Q: What does PET-OMat-S (machine-learned potential) give for In4Ga3AlP8 in P-4m2, tetragonal?
A: The lowest optical phonon at the zone centre (negative if imaginary) is 42.64 cm⁻¹, the mean lattice thermal conductivity at 300 K is 34.09 W/(m K), the lattice thermal conductivity across the c axis at 300 K is 39.21 W/(m K), the lattice thermal conductivity along the c axis at 300 K is 23.86 W/(m K) and the mean lattice thermal conductivity at 300 K with a single isotope of each element is 34.68 W/(m K).